tetragonal CaO₄Sr (space group I422, #97) by DFT (PBEsol) -> density 4.270 g/cm³, mean distance to the nearest neighbour 1.834 Å, lattice constant a 4.858 Å, lattice constant c 6.318 Å, mean distance from the Ca site to its 8 nearest neighbours 2.529 Å
trigonal C₃NbSi₂ (space group P3m1, #156) by r2SCAN meta-GGA -> density 4.396 g/cm³, mean distance to the nearest neighbour 1.931 Å, lattice constant a 3.166 Å, lattice constant c 16.11 Å, mean distance from the Nb site to its 4 nearest neighbours 2.075 Å
tetragonal GeO₅W (space group I4mm, #107) by DFT (PBE) -> density 4.823 g/cm³, mean distance to the nearest neighbour 1.823 Å, lattice constant a 5.104 Å, lattice constant c 8.895 Å, mean distance from the Ge site to its 5 nearest neighbours 1.829 Å
hexagonal F₆Na₂Th (space group P6̄2m, #189) by r2SCAN meta-GGA -> density 5.560 g/cm³, mean distance to the nearest neighbour 2.266 Å, lattice constant a 5.947 Å, lattice constant c 3.822 Å, mean distance from the Na site to its 9 nearest neighbours 2.528 Å
Fe4GaAlB4 (space group Cmmm) by DFT (PBEsol) -> density 6.748 g/cm³, mean distance to the nearest neighbour 1.995 Å, lattice constant a 2.909 Å, lattice constant b 10.96 Å, lattice constant c 5.610 Å, mean distance from the Fe site to its 6 nearest neighbours 2.128 Å
hexagonal GeRh (space group P6₃/mmc, #194) by DFT (PBE) -> density 8.985 g/cm³, mean distance to the nearest neighbour 2.534 Å, lattice constant a 3.663 Å, lattice constant c 5.584 Å, shortest distance from Rh to another atom 2.534 Å [experiment: GeRh (Pnma): density 9.7 g/cm³ (experimental, not X-ray)]